Relaxed structures from a DFT study of an adlayer of NiCp on Al-terminated NiAl(100)

They can include metastable forms and reference structures, such as a clean host or a free molecule. Learned potentials proposed many of the starting structures, and made any amorphous part.

A slab (Al48C15H15Ni39), relaxed in rev-vdW-DF2 with the first 48 atoms held:
117
Lattice="10.3862 0 0 -3.9947 9.5872 0 0 0 27.5" pbc="T T F"
Al 1.997 0.4 6
Al 5.992 1.198 6
Al -0.399 1.997 6
Al 3.595 2.796 6
Al 7.59 3.595 6
Al 1.198 4.394 6
Al 5.193 5.193 6
Al -1.198 5.992 6
Al 2.796 6.791 6
Al 6.791 7.59 6
Al 0.399 8.389 6
Al 4.394 9.188 6
Ni 0 0 7.44
Ni 3.995 0.799 7.44
Ni 7.989 1.598 7.44
Ni 1.598 2.397 7.44
Ni 5.593 3.196 7.44
Ni -0.799 3.995 7.44
Ni 3.196 4.794 7.44
Ni 7.19 5.593 7.44
Ni 0.799 6.392 7.44
Ni 4.794 7.19 7.44
Ni -1.598 7.989 7.44
Ni 2.397 8.788 7.44
Al 1.997 0.4 8.881
Al 5.992 1.198 8.881
Al -0.399 1.997 8.881
Al 3.595 2.796 8.881
Al 7.59 3.595 8.881
Al 1.198 4.394 8.881
Al 5.193 5.193 8.881
Al -1.198 5.992 8.881
Al 2.796 6.791 8.881
Al 6.791 7.59 8.881
Al 0.399 8.389 8.881
Al 4.394 9.188 8.881
Ni 0 0 10.321
Ni 3.995 0.799 10.321
Ni 7.989 1.598 10.321
Ni 1.598 2.397 10.321
Ni 5.593 3.196 10.321
Ni -0.799 3.995 10.321
Ni 3.196 4.794 10.321
Ni 7.19 5.593 10.321
Ni 0.799 6.392 10.321
Ni 4.794 7.19 10.321
Ni -1.598 7.989 10.321
Ni 2.397 8.788 10.321
Al 1.995 0.411 11.773
Al 5.981 1.196 11.773
Al -0.388 2.002 11.763
Al 3.595 2.784 11.763
Al 7.588 3.607 11.773
Al 1.187 4.392 11.773
Al 5.205 5.198 11.763
Al -1.199 5.979 11.763
Al 2.794 6.803 11.773
Al 6.779 7.587 11.773
Al 0.411 8.394 11.763
Al 4.394 9.175 11.763
Ni 10.383 0.002 13.218
Ni 7.995 1.595 13.185
Ni 5.59 3.198 13.218
Ni 3.201 4.79 13.185
Ni 0.796 6.393 13.218
Ni -1.593 7.986 13.185
Ni 3.975 0.775 13.299
Ni 1.612 2.425 13.299
Ni -0.819 3.971 13.299
Ni 7.205 5.62 13.299
Ni 4.774 7.167 13.299
Ni 2.411 8.816 13.299
Al 1.979 0.369 14.631
Al 6.013 1.227 14.632
Al -0.41 1.984 14.596
Al 3.603 2.811 14.595
Al 7.571 3.565 14.632
Al 1.219 4.423 14.632
Al 5.183 5.18 14.596
Al -1.19 6.007 14.596
Al 2.778 6.761 14.632
Al 6.812 7.619 14.632
Al 0.389 8.376 14.595
Al 4.402 9.203 14.596
Ni 10.364 0.015 16.045
Ni 5.57 3.21 16.045
Ni 0.776 6.407 16.045
H 7.814 0.087 17.456
H 9.313 2.341 17.453
H 3.018 3.291 17.451
H 4.527 5.539 17.455
H -1.774 6.477 17.457
H -0.277 8.732 17.453
C 8.894 0.132 17.579
C 9.69 1.328 17.577
C 4.098 3.331 17.576
C 4.899 4.524 17.578
C -0.693 6.522 17.579
C 0.101 7.72 17.577
C 0.654 0.954 17.856
H 4.655 1.186 17.944
H 1.499 1.633 17.945
C 4.959 2.226 17.855
C 6.247 4.144 17.859
C 0.175 5.423 17.859
C 1.452 7.348 17.855
H 5.466 7.577 17.949
H 2.296 8.028 17.944
C 5.766 8.618 17.858
C 6.282 2.729 18.031
H -0.123 4.381 17.95
H 7.095 4.819 17.95
C 1.496 5.933 18.03
C -3.299 9.127 18.03
H 7.158 2.14 18.284
H 2.376 5.35 18.282
H -2.42 8.542 18.282

A slab (Al48C15H15Ni39), relaxed in rev-vdW-DF2 with the first 48 atoms held:
117
Lattice="10.3862 0 0 -3.9947 9.5872 0 0 0 27.5" pbc="T T F"
Al 1.997 0.4 6
Al 5.992 1.198 6
Al -0.399 1.997 6
Al 3.595 2.796 6
Al 7.59 3.595 6
Al 1.198 4.394 6
Al 5.193 5.193 6
Al -1.198 5.992 6
Al 2.796 6.791 6
Al 6.791 7.59 6
Al 0.399 8.389 6
Al 4.394 9.188 6
Ni 0 0 7.44
Ni 3.995 0.799 7.44
Ni 7.989 1.598 7.44
Ni 1.598 2.397 7.44
Ni 5.593 3.196 7.44
Ni -0.799 3.995 7.44
Ni 3.196 4.794 7.44
Ni 7.19 5.593 7.44
Ni 0.799 6.392 7.44
Ni 4.794 7.19 7.44
Ni -1.598 7.989 7.44
Ni 2.397 8.788 7.44
Al 1.997 0.4 8.881
Al 5.992 1.198 8.881
Al -0.399 1.997 8.881
Al 3.595 2.796 8.881
Al 7.59 3.595 8.881
Al 1.198 4.394 8.881
Al 5.193 5.193 8.881
Al -1.198 5.992 8.881
Al 2.796 6.791 8.881
Al 6.791 7.59 8.881
Al 0.399 8.389 8.881
Al 4.394 9.188 8.881
Ni 0 0 10.321
Ni 3.995 0.799 10.321
Ni 7.989 1.598 10.321
Ni 1.598 2.397 10.321
Ni 5.593 3.196 10.321
Ni -0.799 3.995 10.321
Ni 3.196 4.794 10.321
Ni 7.19 5.593 10.321
Ni 0.799 6.392 10.321
Ni 4.794 7.19 10.321
Ni -1.598 7.989 10.321
Ni 2.397 8.788 10.321
Al 1.987 0.397 11.773
Al 6.005 1.203 11.764
Al -0.398 1.985 11.764
Al 3.595 2.808 11.773
Al 7.58 3.593 11.773
Al 1.212 4.399 11.764
Al 5.195 5.18 11.764
Al -1.199 6.004 11.773
Al 2.786 6.788 11.773
Al 6.804 7.595 11.764
Al 0.401 8.376 11.764
Al 4.394 9.199 11.773
Ni 4.002 0.795 13.185
Ni 1.598 2.398 13.22
Ni -0.792 3.991 13.185
Ni 7.191 5.594 13.22
Ni 4.801 7.187 13.185
Ni 2.397 8.789 13.22
Ni 8.007 1.625 13.3
Ni 5.577 3.172 13.299
Ni 3.213 4.821 13.3
Ni 0.783 6.368 13.299
Ni -1.581 8.017 13.299
Ni 6.375 9.564 13.299
Al 2.022 0.427 14.633
Al 5.984 1.185 14.597
Al -0.387 2.013 14.6
Al 3.583 2.766 14.629
Al 7.614 3.622 14.633
Al 1.19 4.38 14.596
Al 5.205 5.208 14.6
Al -1.211 5.963 14.628
Al 2.821 6.818 14.633
Al 6.783 7.576 14.596
Al 0.412 8.404 14.6
Al 4.381 9.158 14.629
Ni 1.587 2.412 16.045
Ni 7.18 5.608 16.044
Ni 2.386 8.803 16.045
H 5.381 1.547 17.479
H -0.932 2.488 17.502
H 0.572 4.741 17.471
H 4.662 5.678 17.501
H 6.16 7.935 17.471
H -0.134 8.892 17.497
C 5.749 0.53 17.593
C 0.15 2.532 17.607
C 0.948 3.727 17.59
C 5.743 5.725 17.607
C 6.538 6.921 17.589
C 0.948 8.928 17.605
C 7.101 0.143 17.846
C 2.303 3.351 17.841
C -2.492 6.549 17.841
H 7.952 0.814 17.924
C 1.02 1.429 17.869
H 3.149 4.028 17.915
C 6.616 4.625 17.869
H -1.647 7.228 17.914
C 1.809 7.818 17.865
H 0.721 0.389 17.967
C 2.345 1.936 18.015
H 6.319 3.583 17.968
C 7.94 5.134 18.014
H 1.502 6.779 17.957
C 3.138 8.315 18.014
H 4.015 7.722 18.25
H 3.228 1.351 18.251
H -1.563 4.551 18.25

A slab (Al48C15H15Ni39), relaxed in rev-vdW-DF2 with the first 48 atoms held:
117
Lattice="10.3862 0 0 -3.9947 9.5872 0 0 0 27.5" pbc="T T F"
Al 1.997 0.4 6
Al 5.992 1.198 6
Al -0.399 1.997 6
Al 3.595 2.796 6
Al 7.59 3.595 6
Al 1.198 4.394 6
Al 5.193 5.193 6
Al -1.198 5.992 6
Al 2.796 6.791 6
Al 6.791 7.59 6
Al 0.399 8.389 6
Al 4.394 9.188 6
Ni 0 0 7.44
Ni 3.995 0.799 7.44
Ni 7.989 1.598 7.44
Ni 1.598 2.397 7.44
Ni 5.593 3.196 7.44
Ni -0.799 3.995 7.44
Ni 3.196 4.794 7.44
Ni 7.19 5.593 7.44
Ni 0.799 6.392 7.44
Ni 4.794 7.19 7.44
Ni -1.598 7.989 7.44
Ni 2.397 8.788 7.44
Al 1.997 0.4 8.881
Al 5.992 1.198 8.881
Al -0.399 1.997 8.881
Al 3.595 2.796 8.881
Al 7.59 3.595 8.881
Al 1.198 4.394 8.881
Al 5.193 5.193 8.881
Al -1.198 5.992 8.881
Al 2.796 6.791 8.881
Al 6.791 7.59 8.881
Al 0.399 8.389 8.881
Al 4.394 9.188 8.881
Ni 0 0 10.321
Ni 3.995 0.799 10.321
Ni 7.989 1.598 10.321
Ni 1.598 2.397 10.321
Ni 5.593 3.196 10.321
Ni -0.799 3.995 10.321
Ni 3.196 4.794 10.321
Ni 7.19 5.593 10.321
Ni 0.799 6.392 10.321
Ni 4.794 7.19 10.321
Ni -1.598 7.989 10.321
Ni 2.397 8.788 10.321
Al 1.986 0.397 11.774
Al 6.005 1.202 11.765
Al -0.398 1.985 11.767
Al 3.594 2.808 11.771
Al 7.579 3.592 11.772
Al 1.21 4.399 11.763
Al 5.195 5.181 11.765
Al -1.201 6.005 11.772
Al 2.785 6.789 11.772
Al 6.803 7.595 11.766
Al 0.4 8.377 11.765
Al 4.394 9.2 11.773
Ni 3.997 0.798 13.182
Ni 1.597 2.399 13.222
Ni -0.796 3.993 13.182
Ni 7.189 5.593 13.223
Ni 4.797 7.19 13.182
Ni 2.397 8.789 13.222
Ni 8.008 1.621 13.301
Ni 5.58 3.172 13.297
Ni 3.212 4.82 13.296
Ni 0.781 6.371 13.296
Ni -1.584 8.019 13.3
Ni 6.376 9.566 13.302
Al 2.019 0.431 14.639
Al 5.981 1.185 14.598
Al -0.388 2.015 14.61
Al 3.585 2.768 14.625
Al 7.616 3.62 14.631
Al 1.185 4.385 14.591
Al 5.201 5.21 14.599
Al -1.214 5.965 14.628
Al 2.818 6.817 14.63
Al 6.779 7.577 14.603
Al 0.407 8.407 14.602
Al 4.381 9.156 14.633
Ni 1.583 2.437 16.048
Ni 7.162 5.607 16.045
Ni 2.37 8.807 16.046
H 4.257 0.599 17.414
H -0.359 4.05 17.412
H 4.986 6.859 17.429
C 5.158 0.023 17.6
C 0.479 3.385 17.597
H 2.235 4.787 17.619
C 5.915 6.327 17.607
C 6.486 0.545 17.716
H 6.767 1.596 17.67
C 1.851 3.773 17.697
H 5.263 4.179 17.711
C 6.066 4.912 17.742
C 7.209 6.925 17.727
H 0.385 7.507 17.729
H -2.961 7.99 17.695
H -0.505 1.371 17.774
C 0.405 1.966 17.767
C 1.231 8.191 17.751
C 2.624 2.596 17.93
C 7.451 4.635 17.946
C -2.229 5.878 17.937
C 3.377 9.032 17.936
C 1.733 1.48 17.973
C 2.596 7.835 17.96
H 3.696 2.565 18.106
H 7.887 3.656 18.132
H -1.167 6.008 18.125
H 4.449 9.097 18.113
H 2.011 0.451 18.186
H 2.966 6.834 18.17

A slab (Al48C20H20Ni40), relaxed in rev-vdW-DF2 with the first 48 atoms held:
128
Lattice="10.3862 0 0 -3.9947 9.5872 0 0 0 27.5" pbc="T T F"
Al 1.997 0.4 6
Al 5.992 1.198 6
Al -0.399 1.997 6
Al 3.595 2.796 6
Al 7.59 3.595 6
Al 1.198 4.394 6
Al 5.193 5.193 6
Al -1.198 5.992 6
Al 2.796 6.791 6
Al 6.791 7.59 6
Al 0.399 8.389 6
Al 4.394 9.188 6
Ni 0 0 7.44
Ni 3.995 0.799 7.44
Ni 7.989 1.598 7.44
Ni 1.598 2.397 7.44
Ni 5.593 3.196 7.44
Ni -0.799 3.995 7.44
Ni 3.196 4.794 7.44
Ni 7.19 5.593 7.44
Ni 0.799 6.392 7.44
Ni 4.794 7.19 7.44
Ni -1.598 7.989 7.44
Ni 2.397 8.788 7.44
Al 1.997 0.4 8.881
Al 5.992 1.198 8.881
Al -0.399 1.997 8.881
Al 3.595 2.796 8.881
Al 7.59 3.595 8.881
Al 1.198 4.394 8.881
Al 5.193 5.193 8.881
Al -1.198 5.992 8.881
Al 2.796 6.791 8.881
Al 6.791 7.59 8.881
Al 0.399 8.389 8.881
Al 4.394 9.188 8.881
Ni 0 0 10.321
Ni 3.995 0.799 10.321
Ni 7.989 1.598 10.321
Ni 1.598 2.397 10.321
Ni 5.593 3.196 10.321
Ni -0.799 3.995 10.321
Ni 3.196 4.794 10.321
Ni 7.19 5.593 10.321
Ni 0.799 6.392 10.321
Ni 4.794 7.19 10.321
Ni -1.598 7.989 10.321
Ni 2.397 8.788 10.321
Al 1.998 0.406 11.769
Al 5.988 1.21 11.779
Al -0.388 1.998 11.77
Al 3.598 2.795 11.77
Al 7.577 3.58 11.756
Al 1.201 4.386 11.754
Al 5.192 5.179 11.758
Al -1.193 6.013 11.767
Al 2.8 6.798 11.754
Al 6.808 7.589 11.753
Al 0.388 8.392 11.774
Al 4.391 9.19 11.752
Ni 3.949 0.825 13.203
Ni 3.242 4.768 13.206
Ni 7.153 5.601 13.157
Ni 0.825 6.406 13.245
Ni 4.822 7.177 13.164
Ni -3.95 9.536 13.198
Ni 7.983 1.59 13.265
Ni 1.639 2.4 13.281
Ni 5.544 3.233 13.289
Ni -0.801 3.997 13.254
Ni -1.655 8.037 13.298
Ni 2.412 8.789 13.293
Al 7.57 3.636 14.543
Al 1.234 4.435 14.527
Al 5.941 1.191 14.6
Al -0.39 1.944 14.558
Al -1.239 5.996 14.558
Al 2.849 6.757 14.571
Al 0.385 8.413 14.581
Al 4.465 9.178 14.556
Al 1.984 0.433 14.745
Al 6.77 7.533 14.734
Al 3.611 2.786 14.763
Al 5.195 5.22 14.768
Ni 1.438 2.562 16.043
Ni 4.658 7.31 16.042
Ni -1.494 7.903 16.036
Ni 5.737 3.115 16.081
H 1.092 5.461 16.776
H 2.389 8.379 16.791
H -1.032 3.84 16.9
H 8.26 2.172 17.072
C 1.105 4.413 17.081
H 8.617 0.211 17.245
C -0.043 3.58 17.249
C 7.311 2.578 17.401
H 7.628 4.812 17.416
C 3.243 8.015 17.364
H 3.572 0.477 17.546
C 6.98 3.957 17.579
C 4.424 8.803 17.635
C 6.169 1.797 17.748
C 2.216 3.732 17.674
H 3.217 4.137 17.724
C -2.287 8.813 17.743
C -0.885 9.089 17.667
H -3.086 9.541 17.689
H 6.132 0.713 17.799
H 0.882 7.721 17.825
C -0.191 7.845 17.76
C 0.349 2.408 17.948
C -1.158 6.807 17.888
C -2.451 7.402 17.875
C 5.633 4.027 18.042
H 6.985 6.888 17.978
H -0.934 5.76 18.061
C 1.744 2.508 18.218
C 5.146 2.696 18.156
H -0.313 1.61 18.276
H 5.104 4.943 18.291
C 3.206 6.973 18.349
H 2.437 6.212 18.445
H 4.184 2.4 18.55
H 2.314 1.779 18.784
C 5.05 8.249 18.782
C 4.306 7.129 19.204
H 5.932 8.64 19.281
H 4.546 6.495 20.057

A slab (Al48C20H20Ni40), relaxed in rev-vdW-DF2 with the first 48 atoms held:
128
Lattice="10.3862 0 0 -3.9947 9.5872 0 0 0 27.5" pbc="T T F"
Al 1.997 0.4 6
Al 5.992 1.198 6
Al -0.399 1.997 6
Al 3.595 2.796 6
Al 7.59 3.595 6
Al 1.198 4.394 6
Al 5.193 5.193 6
Al -1.198 5.992 6
Al 2.796 6.791 6
Al 6.791 7.59 6
Al 0.399 8.389 6
Al 4.394 9.188 6
Ni 0 0 7.44
Ni 3.995 0.799 7.44
Ni 7.989 1.598 7.44
Ni 1.598 2.397 7.44
Ni 5.593 3.196 7.44
Ni -0.799 3.995 7.44
Ni 3.196 4.794 7.44
Ni 7.19 5.593 7.44
Ni 0.799 6.392 7.44
Ni 4.794 7.19 7.44
Ni -1.598 7.989 7.44
Ni 2.397 8.788 7.44
Al 1.997 0.4 8.881
Al 5.992 1.198 8.881
Al -0.399 1.997 8.881
Al 3.595 2.796 8.881
Al 7.59 3.595 8.881
Al 1.198 4.394 8.881
Al 5.193 5.193 8.881
Al -1.198 5.992 8.881
Al 2.796 6.791 8.881
Al 6.791 7.59 8.881
Al 0.399 8.389 8.881
Al 4.394 9.188 8.881
Ni 0 0 10.321
Ni 3.995 0.799 10.321
Ni 7.989 1.598 10.321
Ni 1.598 2.397 10.321
Ni 5.593 3.196 10.321
Ni -0.799 3.995 10.321
Ni 3.196 4.794 10.321
Ni 7.19 5.593 10.321
Ni 0.799 6.392 10.321
Ni 4.794 7.19 10.321
Ni -1.598 7.989 10.321
Ni 2.397 8.788 10.321
Al 1.996 0.405 11.769
Al 5.987 1.209 11.779
Al -0.389 1.997 11.77
Al 3.596 2.794 11.769
Al 7.576 3.579 11.756
Al 1.199 4.386 11.754
Al 5.19 5.178 11.759
Al -1.194 6.013 11.767
Al 2.799 6.797 11.754
Al 6.806 7.589 11.753
Al 0.387 8.392 11.775
Al 4.389 9.19 11.752
Ni 3.947 0.825 13.204
Ni 3.239 4.766 13.206
Ni 7.151 5.601 13.155
Ni 0.822 6.405 13.246
Ni 4.819 7.175 13.166
Ni -3.952 9.536 13.197
Ni 7.98 1.589 13.265
Ni 1.634 2.399 13.279
Ni 5.539 3.231 13.29
Ni -0.804 3.997 13.253
Ni -1.658 8.036 13.297
Ni 2.409 8.787 13.295
Al 7.565 3.636 14.543
Al 1.231 4.433 14.528
Al 5.938 1.189 14.599
Al -0.395 1.943 14.556
Al -1.242 5.994 14.559
Al 2.844 6.754 14.572
Al 0.38 8.413 14.583
Al 4.462 9.177 14.556
Al 1.982 0.432 14.746
Al 6.766 7.532 14.73
Al 3.603 2.785 14.764
Al 5.193 5.217 14.767
Ni 1.427 2.56 16.045
Ni 4.652 7.305 16.034
Ni -1.502 7.899 16.037
Ni 5.727 3.112 16.079
H 1.059 5.45 16.784
H 2.345 8.32 16.783
H -1.062 3.822 16.873
H 8.234 2.154 17.096
C 1.071 4.402 17.087
H 8.546 0.194 17.225
C -0.076 3.564 17.235
C 7.28 2.555 17.415
C 3.206 7.973 17.355
H 7.601 4.786 17.473
H 3.534 0.465 17.575
C 6.948 3.932 17.61
C 4.377 8.781 17.615
C 6.131 1.771 17.73
C 2.175 3.722 17.695
C -2.325 8.799 17.734
C -0.922 9.076 17.684
H -3.124 9.526 17.669
H 6.091 0.686 17.764
H 3.173 4.131 17.762
C -0.228 7.834 17.785
C 0.31 2.39 17.935
C -1.196 6.794 17.89
H 6.945 6.871 17.942
C -2.49 7.386 17.857
H 0.844 7.711 17.868
C 5.101 2.665 18.132
C 5.593 3.996 18.05
H -0.972 5.746 18.061
C 1.7 2.495 18.227
H -0.352 1.588 18.25
H 5.062 4.91 18.303
C 3.181 6.947 18.356
H 4.132 2.364 18.501
H 2.421 6.18 18.465
H 2.263 1.767 18.802
C 5.012 8.248 18.767
C 4.282 7.127 19.207
H 5.892 8.655 19.259
H 4.532 6.506 20.067

A slab (Al48C20H20Ni40), relaxed in rev-vdW-DF2 with the first 48 atoms held:
128
Lattice="10.3862 0 0 -3.9947 9.5872 0 0 0 27.5" pbc="T T F"
Al 1.997 0.4 6
Al 5.992 1.198 6
Al -0.399 1.997 6
Al 3.595 2.796 6
Al 7.59 3.595 6
Al 1.198 4.394 6
Al 5.193 5.193 6
Al -1.198 5.992 6
Al 2.796 6.791 6
Al 6.791 7.59 6
Al 0.399 8.389 6
Al 4.394 9.188 6
Ni 0 0 7.44
Ni 3.995 0.799 7.44
Ni 7.989 1.598 7.44
Ni 1.598 2.397 7.44
Ni 5.593 3.196 7.44
Ni -0.799 3.995 7.44
Ni 3.196 4.794 7.44
Ni 7.19 5.593 7.44
Ni 0.799 6.392 7.44
Ni 4.794 7.19 7.44
Ni -1.598 7.989 7.44
Ni 2.397 8.788 7.44
Al 1.997 0.4 8.881
Al 5.992 1.198 8.881
Al -0.399 1.997 8.881
Al 3.595 2.796 8.881
Al 7.59 3.595 8.881
Al 1.198 4.394 8.881
Al 5.193 5.193 8.881
Al -1.198 5.992 8.881
Al 2.796 6.791 8.881
Al 6.791 7.59 8.881
Al 0.399 8.389 8.881
Al 4.394 9.188 8.881
Ni 0 0 10.321
Ni 3.995 0.799 10.321
Ni 7.989 1.598 10.321
Ni 1.598 2.397 10.321
Ni 5.593 3.196 10.321
Ni -0.799 3.995 10.321
Ni 3.196 4.794 10.321
Ni 7.19 5.593 10.321
Ni 0.799 6.392 10.321
Ni 4.794 7.19 10.321
Ni -1.598 7.989 10.321
Ni 2.397 8.788 10.321
Al -0.406 2.009 11.746
Al 5.182 5.168 11.742
Al 2.015 0.402 11.777
Al 5.988 1.19 11.783
Al 3.594 2.784 11.774
Al 7.569 3.579 11.758
Al 1.185 4.402 11.753
Al -1.199 6.017 11.759
Al 2.797 6.802 11.771
Al 6.82 7.598 11.752
Al 0.414 8.393 11.783
Al 4.388 9.181 11.751
Ni 7.181 5.57 13.129
Ni 4.011 0.783 13.239
Ni 7.96 1.615 13.225
Ni 1.584 2.418 13.178
Ni 3.211 4.764 13.232
Ni 0.757 6.408 13.229
Ni 4.832 7.17 13.246
Ni -3.954 9.577 13.201
Ni 5.519 3.118 13.287
Ni -0.837 4.02 13.287
Ni -1.525 8.085 13.307
Ni 2.408 8.812 13.294
Al -0.422 1.979 14.535
Al 5.222 5.169 14.538
Al 4.457 9.215 14.52
Al 7.532 3.604 14.602
Al 1.212 4.437 14.57
Al -1.26 6.013 14.586
Al 2.777 6.764 14.56
Al 6.837 7.561 14.559
Al 1.992 0.456 14.739
Al 3.532 2.733 14.732
Al 5.979 1.193 14.774
Al 0.454 8.403 14.758
Ni 1.321 2.563 15.986
Ni 2.669 8.695 16.048
Ni 5.574 3.296 16.087
Ni -1.66 7.922 16.064
H 9.039 2.78 16.756
H 0.174 4.967 16.768
H 4.76 6.825 16.815
H 5.553 9.393 16.751
C 4.567 9.03 17.049
H 3.63 5.099 17.137
C 4.186 7.658 17.195
C -0.38 2.842 17.265
C 0.458 4.031 17.258
C 4.437 4.443 17.447
H 6.297 5.724 17.409
H 4.02 0.07 17.573
C 5.825 4.766 17.586
C 7.55 0.228 17.687
H 0.534 6.99 17.655
C -0.44 7.458 17.73
C -0.705 8.863 17.694
H 7.58 1.306 17.77
C 4.271 3.071 17.805
C -2.112 9.044 17.835
H 1.372 0.412 17.884
H 3.329 2.536 17.853
C -1.683 6.775 17.887
C 2.969 7.602 17.921
C 6.507 3.594 18.034
H -1.8 5.699 17.988
C -2.716 7.758 17.954
H 6.617 7.582 18.146
C 5.539 2.563 18.18
H 2.457 6.698 18.234
C 2.583 8.937 18.233
H 7.563 3.53 18.288
C 1.26 3.977 18.439
C -0.065 2.116 18.454
H 5.709 1.575 18.581
H 9.851 1.19 18.775
H 1.996 4.714 18.751
H 1.715 9.204 18.827
C 0.942 2.808 19.15
H 1.417 2.478 20.073

A slab (Al48C20H20Ni40), relaxed in rev-vdW-DF2 with the first 48 atoms held:
128
Lattice="10.3862 0 0 -3.9947 9.5872 0 0 0 27.5" pbc="T T F"
Al 1.997 0.4 6
Al 5.992 1.198 6
Al -0.399 1.997 6
Al 3.595 2.796 6
Al 7.59 3.595 6
Al 1.198 4.394 6
Al 5.193 5.193 6
Al -1.198 5.992 6
Al 2.796 6.791 6
Al 6.791 7.59 6
Al 0.399 8.389 6
Al 4.394 9.188 6
Ni 0 0 7.44
Ni 3.995 0.799 7.44
Ni 7.989 1.598 7.44
Ni 1.598 2.397 7.44
Ni 5.593 3.196 7.44
Ni -0.799 3.995 7.44
Ni 3.196 4.794 7.44
Ni 7.19 5.593 7.44
Ni 0.799 6.392 7.44
Ni 4.794 7.19 7.44
Ni -1.598 7.989 7.44
Ni 2.397 8.788 7.44
Al 1.997 0.4 8.881
Al 5.992 1.198 8.881
Al -0.399 1.997 8.881
Al 3.595 2.796 8.881
Al 7.59 3.595 8.881
Al 1.198 4.394 8.881
Al 5.193 5.193 8.881
Al -1.198 5.992 8.881
Al 2.796 6.791 8.881
Al 6.791 7.59 8.881
Al 0.399 8.389 8.881
Al 4.394 9.188 8.881
Ni 0 0 10.321
Ni 3.995 0.799 10.321
Ni 7.989 1.598 10.321
Ni 1.598 2.397 10.321
Ni 5.593 3.196 10.321
Ni -0.799 3.995 10.321
Ni 3.196 4.794 10.321
Ni 7.19 5.593 10.321
Ni 0.799 6.392 10.321
Ni 4.794 7.19 10.321
Ni -1.598 7.989 10.321
Ni 2.397 8.788 10.321
Al 2.002 0.411 11.755
Al 6.006 1.202 11.771
Al -0.399 1.992 11.756
Al 3.597 2.797 11.758
Al 7.585 3.583 11.756
Al 1.194 4.405 11.758
Al 5.187 5.2 11.778
Al -1.184 5.999 11.772
Al 2.798 6.785 11.758
Al 6.779 7.583 11.751
Al 0.396 8.375 11.77
Al 4.392 9.189 11.769
Ni 10.354 0.023 13.212
Ni 1.581 2.424 13.187
Ni -0.752 3.955 13.187
Ni 3.129 4.817 13.205
Ni -1.62 8.017 13.242
Ni 2.424 8.734 13.184
Ni 3.994 0.816 13.27
Ni 8.058 1.577 13.267
Ni 5.579 3.193 13.286
Ni 7.184 5.588 13.267
Ni 0.868 6.356 13.294
Ni 4.763 7.222 13.257
Al 7.638 3.6 14.522
Al 6.781 7.611 14.532
Al 1.957 0.425 14.566
Al 6.029 1.131 14.559
Al 3.56 2.855 14.569
Al 5.131 5.194 14.599
Al -1.174 5.969 14.551
Al 0.411 8.395 14.574
Al -0.342 1.993 14.744
Al 2.818 6.786 14.74
Al 4.367 9.2 14.738
Al 1.165 4.357 14.784
Ni 7.886 1.706 16.039
Ni 0.631 6.487 16.069
Ni 4.947 7.146 16.067
Ni 1.814 2.293 16.151
H -2.615 7.309 16.741
H 4.371 1.274 16.751
H 8.016 4.516 16.813
H 5.632 3.176 17.012
C 7.849 3.492 17.147
C 6.753 7.294 17.129
C 3.453 1.586 17.243
H 6.176 9.463 17.181
C 6.601 2.807 17.329
H -1.749 9.266 17.315
H 2.652 7.951 17.352
C 5.946 8.436 17.44
C 2.325 0.742 17.519
C 6.067 6.138 17.631
C 1.77 7.373 17.583
C 8.873 2.665 17.698
H -0.457 2.896 17.707
H 6.436 5.126 17.658
H 2.516 5.265 17.716
C 0.462 7.912 17.721
H 0.225 8.966 17.719
C 3.187 2.862 17.822
H 3.857 3.717 17.806
C 1.694 5.961 17.782
C 6.868 1.574 17.994
C 0.327 5.639 18.034
C -0.427 6.84 18.011
C 4.799 7.975 18.142
C 8.266 1.512 18.243
H 6.124 0.843 18.301
C 1.41 1.497 18.304
H -0.084 4.663 18.251
C 4.877 6.568 18.262
H -1.478 6.923 18.268
C 1.936 2.792 18.488
H 4.002 8.586 18.543
H 0.498 1.115 18.748
H 8.781 0.743 18.803
H 4.175 5.936 18.797
H 1.49 3.583 19.081
